{"formula": "second transition structure along the aqueous reaction pathway for water-induced In–As scission in InAs modeled as an In(OH)₂(H₂O)-AsH₂ cluster", "case": "1 further explicit water, in pure water, hydrolysis; at this point: In-As breaks", "xc": "B3LYP-D4/C-PCM", "length of the In–As bond to the leaving group [Å]": 3.391, "magnitude of the imaginary vibrational frequency [cm-1]": 33}
{"formula": "Si", "sg": "Fd-3m, cubic", "case": "substitutional Se on the Si site at a perfect screw dislocation, Burgers vector 1/2⟨110⟩, line along ⟨110⟩, core structure: glide set, reconstructed with a double period, one defect per 15.4 Å of line", "xc": "r²SCAN", "remark": "not checked against measurements", "charge transition level ε(+1/0) at the dislocation core, relative to the bulk VBM [eV]": 0.37, "(+2/+1) transition level above the bulk valence band maximum for the defect in bulk material [eV]": 0.23, "(+1/0) transition level above the bulk valence band maximum for the defect in bulk material [eV]": 0.58}